First-principles data

Within PBEsol, Ca-substituted polar orthorhombic Hf₀.₅Zr₀.₅O₂ with Ca on 3.12% of cation sites and 1.56% of the O sites vacant to compensate it (ε_biax = -2%, (111) film, one Zr₁₆Hf₁₅CaO₆₃ SQS, monodomain, axes: 1 long, 3 along P (P = 0 in fluorite)) (remark: not checked against measurements) is found to have an elastic constant C44 of 83 GPa, an elastic constant C55 of 85 GPa and an elastic constant C66 of 120 GPa.